First-principles data

Crystal & Case & Functional & Remark & Result \\
\hline
free-standing ZrO2 slab (parent phase: polar orthorhombic Pca21, orientation: (011), cation layers: 8) & polar axis c, with 1 × (Cl⁻ added on the positive face and H⁺ added on the negative face) per 38 Å² cell & one-shot HSE06 on r2SCAN+rVV10 orbitals and geometries & not checked against measurements & surface energy (mean of both faces, relative to the crystal and free HCl at 0 K) 0.96 J/m²; E − E_ref (ref.: bulk monoclinic P21/c with isolated HCl at 0 K) 346.6 meV per cation; bulk energy difference ΔE, parent phase minus monoclinic (P21/c) phase 62.4 meV per cation \\
a free-standing (100) film of 6 cation layers cut from monoclinic (P21/c) HfO2 & in-plane lattice relaxed, with areas as cut, bare & LDA on r2SCAN+rVV10 geometries & not checked against measurements & surface energy (mean of both faces) 2.03 J/m²; E_rel (reference: bulk monoclinic P21/c) 574.7 meV per cation; magnitude of the vacuum-level step across the film 0.00 eV \\
freestanding Hf0.5Zr0.5O2 membrane with (-101) faces and 8 cation layers, derived from the monoclinic P21/c polymorph & Hf and Zr in alternate planes, with 1 × (O replaced by NH) on each face per 35 Å² cell & HSE06 on r2SCAN+rVV10 geometries & not checked against measurements & surface energy (mean of both faces, relative to the crystal and free NH3 and H2O at 0 K) 1.82 J/m²; energy measured from bulk monoclinic (P21/c) and reservoirs of free NH3 and H2O at 0 K 498.0 meV per cation; E_sub per O replaced by NH (referenced to the clean slab, NH3 consumed, H2O formed, negative if favored) 0.899 eV \\